Computed values

BH2* on hfac-precovered Ir(211) (1.6 hfac/nm²) (1.82 nm² cell, hfac: hexafluoroacetylacetonate) was studied in r2SCAN+rVV10//rev-vdW-DF2 (remark: the same calculation in rev-vdW-DF2 missed its lab check on clean surfaces; an adsorbed state may be short-lived), where its formation energy (reference species: BH3(g), H2(g)) equals -2.45 eV. CHCHCCCHCHCC adsorbed on Rh(100) was studied in RPBE//rev-vdW-DF2 (remark: the same calculation in rev-vdW-DF2 missed its lab check), where its formation energy (reference species: CH4(g), H2(g)) equals 10.33 eV. Within HISS, a near-interface Si vacancy, HfO2/SiO2 on (001) Si0.75Ge0.25 strained to the Si lattice (7.3 Å into the Si0.75Ge0.25 from interface 4, the lower (001) face of Si0.75Ge0.25 against SiO2, at a site bonded to 1 Ge + 3 Si, Fermi level at the VBM of Si0.75Ge0.25, against Si) (remark: one site in one model; includes a wider rearrangement of the stack; not converged with the cell's size; not checked against measurements) is found to have a defect formation energy E_f for q = -1 of 4.69 eV. a-ZrO2/a-Al2O3 interface with a nearby oxygen vacancy (2.0 Å into the amorphous ZrO2 from interface 1, at a site bonded to 3 Zr, Fermi level at the VBM of amorphous ZrO2, against O2 molecules) was studied in HISS (remark: one site in one model; not checked against measurements), where its defect formation energy E_f for q = 0 equals 6.67 eV. Within RPBE//rev-vdW-DF2, MoBr on (110)-oriented tetragonal MoSi2 with a mixed Mo/Si terminating layer (remark: the same calculation in rev-vdW-DF2 missed its lab check) is found to have a formation energy E_f with respect to solid molybdenum and gaseous HBr and H2 of -0.24 eV. AlHF/NiAl(100) (Al-terminated) was studied in RPBE//rev-vdW-DF2 (remark: the same calculation in rev-vdW-DF2 missed its lab check), where its formation energy relative to Al(s) and HF(g) equals -2.36 eV. Within optB88-vdW//rev-vdW-DF2, CH2CH2I adsorbed on the Mo(110) surface precovered with 10.7 × 10^14 CO/cm² (1.12 nm² cell) (remark: the same calculation in rev-vdW-DF2 missed its lab check on clean surfaces) is found to have an E_form (ref. CH4(g), HI(g), H2(g)) of 2.35 eV. Within r2SCAN+rVV10, a near-interface W vacancy in the amorphous HfO2/monolayer WS2 stack (3.1 Å into the monolayer WS2 from interface 2, at a site bonded to 6 S, Fermi level at the VBM of monolayer WS2, against bcc W) (remark: one site in one model; includes a wider rearrangement of the stack; not converged with the cell's size; not checked against measurements) is found to have a defect formation energy E_f for q = +3 of 6.00 eV.